Ir(111) with an adatom, added Ir atom (originally bonded to 3 Ir) carrying 3 HCOO, 1.59 nm² cell; r2SCAN+rVV10 (remark: a state may be metastable); Bader charge of the Ir atom: 0.69 e; total Bader charge of the ligands: -1.63 e; outward displacement of the Ir atom: -0.11 Å; length of the Ir atom's shortest bond to the surface: 2.45 Å; number of the Ir atom's remaining bonds to the surface: 3